DFT results

[r2SCAN+rVV10] OH-terminated a-SiO2, 4.1 OH/nm², etch step (*O)2SiF2 + HF(g) + HF(g) → (*O)SiF3 + *OH + HF(g) (HF breaking the Si-O back bond, with a second HF as the proton's relay; once the site has reacted with 1 HF), one Si at the site coordinated before the step to F at 1.57 and 1.58 Å and O at 1.59 and 1.61 Å, 1.45 nm² simulation cell (remark: one patch of a glass that a learned potential made; one site of one small amorphous model; the surface is metastable, as it has a lower form): change in zero-point energy from the adsorbed state to the transition state = -0.08 eV, change in zero-point energy from the separated reactants to the transition state = 0.07 eV, ZPVE correction to the pre-reaction co-adsorption energy of both molecules = 0.14 eV, ΔZPE of reaction (separated reactants → separated products) = 0.09 eV
[r2SCAN+rVV10] fluorinated (110) facet of rutile-phase SnO2 bearing 4.7 terminally bonded and 4.7 bridge-bonded fluorine atoms per nm², etch step *SnF + *O + HF(g) + H2O(g) → *SnF-F + *O-H + H2O(g) (HF splitting its H-F bond over SnF and O, with H2O as the proton's relay), 1.29 nm² surface cell (remark: sensitive to the slab's thickness; the saddle covers only a later part of the step): zero-point vibrational energy correction to the reaction barrier from the path's starting geometry = 0.02 eV, change in zero-point energy from the separated reactants to the transition state = 0.22 eV
[r2SCAN+rVV10] Si(110) surface with its remaining dangling bonds terminated by H, reaction GeH3* → GeH* + H2(g) (elimination from an adsorbed fragment; the group's H leaves with one of its own H atoms) at two bonded surface atoms (Ge-GeH3 and Ge-H), 1.25 nm² surface cell (remark: the saddle covers only part of the step; the surface rearranged as it relaxed): ZPE correction to the barrier = -0.12 eV
[r2SCAN+rVV10] clean 2×1-reconstructed Si(001) surface containing rebonded SB steps, reaction BH3(g) → BH2* + H* (dissociative adsorption) at the two atoms of the upper terrace's last dimer (bare Si and bare Si), 4.73 nm² surface cell (remark: the steps were kept buckled, though a level form with spins is lower in some methods): ΔE_ZPE of the intrinsic activation barrier (adsorbed state → TS) = -0.05 eV, ZPE contribution to the saddle-point energy relative to the separated reactants = 0.06 eV, zero-point vibrational contribution to ΔE_ads in the pre-reaction state = 0.11 eV, zero-point vibrational energy (ZPVE) correction to the reaction energy of the product relative to the separated reactants = 0.07 eV
[r2SCAN+rVV10] Ge(110), with one H on each top Ge atom, etch step (*Ge)(*GeH)2GeH + MeOH(g) → (*Ge)(*GeH)2Ge(OCH3) + H2(g) (MeOH replacing H), 1.36 nm² cell: vibrational zero-point correction to ΔE‡ with respect to the pre-reaction adsorption complex = -0.14 eV, vibrational zero-point correction to the saddle-point energy relative to the infinitely separated reactants = -0.12 eV, vibrational zero-point correction to ΔE_ads of the unreacted molecule = 0.02 eV, ΔZPE of reaction (isolated reactants to isolated products) = -0.19 eV
[r2SCAN+rVV10] clean GaN(0001) with N adatoms, reaction 2 N (adatoms) → N2(g) (desorption of a group V dimer) at two adatoms in neighbouring hollows (bare N and bare N), not counting the cost of moving one adatom there from the 2×2 pattern, 1.05 nm² cell (remark: its electronic state is in doubt): ZPE correction to the barrier = -0.07 eV
[r2SCAN+rVV10] otherwise H-covered 4H-SiC(0001) with bilayer steps, reaction SiH4(g) → SiH3* + H* (dissociative adsorption; SiH3 goes to the C atom and H to the Si atom) at an atom of a step's edge and a top atom bonded to it (bare C and bare Si), 2.62 nm² cell: ΔE_ZPE of the intrinsic activation barrier (adsorbed state → TS) = 0.01 eV, ZPE contribution to the saddle-point energy relative to the separated reactants = 0.07 eV, zero-point vibrational contribution to ΔE_ads in the pre-reaction state = 0.06 eV, zero-point vibrational energy (ZPVE) correction to the reaction energy of the product relative to the separated reactants = 0.13 eV
[r2SCAN+rVV10] OH-covered a-HfO2 with 6.7 OH nm⁻², reaction O-H* + MoO2Cl2 → O-MoO2Cl* + HCl (first ligand exchange), 1.19 nm² surface cell (remark: one patch of a glass that a learned potential made; the saddle may be that of another motion): ΔE_ZPE of the intrinsic activation barrier (adsorbed state → TS) = -0.13 eV, ZPE contribution to the saddle-point energy relative to the separated reactants = -0.08 eV